Calculated properties

Q: What does DFT (PBEsol) give for La_Ac in Li2AcBS4 in I-42m, No. 121 (on 1 of 4 sublattice sites)?
A: The theoretical width of the largest electronic gap close to E_F is 1.685 eV and the theoretical energy separation between the highest filled and lowest empty states is 1.685 eV.

Task: estimate the PBEsol+D3(BJ) result for Ga4TeSe2S in Pm, No. 6.
Answer: m_e* 0.19 m_0

Task: estimate the r2SCAN+D4 result for the (11-20) surface of Ba2AuN in R-3m (18.0 Å film).
Answer: surface energy 0.56 J m-2

Task: estimate the HSE06 hybrid DFT result for TiPtS2Se2 in Pm.
Answer: theoretical width of the largest electronic gap close to E_F 1.066 eV and theoretical energy separation between the highest filled and lowest empty states 1.066 eV

Task: estimate the DFT (PBEsol) result for the VW (100) surface in Cmmm, No. 65 (7.7 Å thick).
Answer: mean density of states in a window of roughly ±0.2 eV centred on E_F 1.208 states/eV per atom, electron spin polarization in an energy window around E_F 17.04 % and maximum spin magnetic moment on a single atom 1.110 Bohr magnetons

Task: estimate the HSE06+D3(BJ) result for VPtSSe3 in Cm, No. 8.
Answer: maximum spin magnetic moment on a single atom 1.321 Bohr magnetons

Q: What does r2SCAN meta-GGA give for B_Si (site 3 of 4) in SiO2 in P2_1/c, No. 14 (on 1 of 16 sublattice sites)?
A: The unit-cell parameter a is 8.762 Å, the length of lattice vector b is 7.815 Å, the length of lattice vector c is 8.761 Å, the ⟨d_NN⟩ (dopant site, 4-fold coordination) is 1.456 Å and the change in cell volume per atom is -2.656 %.

Q: What does r2SCAN meta-GGA give for the (11-20) surface of In3Al2P3Sb2 in R3m (8.4 Å film)?
A: The average distance from each atom to its closest neighbor is 2.519 Å, the slab thickness d between the centres of the outermost atoms is 7.821 Å and the minimum distance between any two atoms is 2.316 Å.

Q: What does TM give for Ga substituting for Zn in BaZnSn in P63/mmc (1 in 8) (remark: doubtful: it includes the strain energy of another functional's geometry)?
A: The substitution energy E_sub is -0.27 eV.

Q: What does r2SCAN meta-GGA give for the (001) surface of Y4Ge2N in I4/mmm (15.1 Å film)?
A: The surface energy is 0.87 J m-2.

Q: What does DFT (PBEsol) give for Ru_Si[0] in Ru2Si in C2/m, No. 12 (36 atoms per supercell)?
A: The mean density of states in a window of roughly ±0.4 eV centred on E_F is 0.749 states/eV per atom.

Q: What does DFT-LDA give for Fe12CoNi3 in Pm-3m, No. 221?
A: The mean density of states in a window of roughly ±0.4 eV centred on E_F is 1.225 states/eV per atom, the electron spin polarization in an energy window around E_F is -30.28 %, the isotropic shear modulus μ (Hill approximation) is 86.63 GPa, the VRH-averaged elastic modulus E is 229.2 GPa, the highest phonon frequency at q = 0 for the cell used in the calculation is 324.6 1/cm and the maximum spin magnetic moment on a single atom is 2.476 Bohr magnetons.

Task: estimate the r2SCAN meta-GGA result for In_Ge in V7Ge in Pm-3, No. 200 (on 1 of 4 sublattice sites).
Answer: mean density of states in a window of roughly ±0.4 eV centred on E_F 1.027 states/eV per atom

Q: What does HSEsol give for the ScInS2 (11-20) surface in P6_3/mmc, No. 194 (9.2 Å thick)?
A: The electron affinity χ is 2.78 eV.

Task: estimate the r2SCAN+D3(BJ) result for a neutral S vacancy (site 4 of 4) in NbWS2Se2 in Cm (24-atom cell).
Answer: mean density of states in a window of roughly ±0.4 eV centred on E_F 0.464 states/eV per atom

Q: What does r2SCAN meta-GGA give for Ga_P[0] in In2GaPSb2 in P3m1, No. 156 (24 atoms per supercell) (remark: doubtful: the moment doesn't fit the electron count, so bands are partly filled on this k-mesh)?
A: The theoretical energy separation between the highest filled and lowest empty states is 0.000 eV.